First-principles data

compound; space group; theory; B0 [GPa]
K2NiF5; P212121; r2SCAN+U; 40
rhombohedral Ge2Te3; R-3; r2SCAN+rVV10; 18
monoclinic InCsSb2As2; C2; DFT-r2SCAN; 17
Bi4Ti3O12; I-43d; DFT-r2SCAN; 43
orthorhombic Cu2LaO4; Cmmm; DFT-r2SCAN; 123
trigonal magnesium dibromide; P-3m1; r2SCAN+rVV10; 21
trigonal InBa2LiTe3; P3m1; r2SCAN+rVV10; 23
monoclinic InGe2P; Cm; r2SCAN+rVV10; 62
monoclinic AlBe2MgAgTe5; C2; r2SCAN+rVV10; 51
tetragonal Au6HfSc2; I4/mmm; DFT-PBEsol; 153
rhombohedral TmKS2; R-3m; r2SCAN+rVV10; 52
Mg12Ti3CO13N; P3m1; DFT-r2SCAN; 179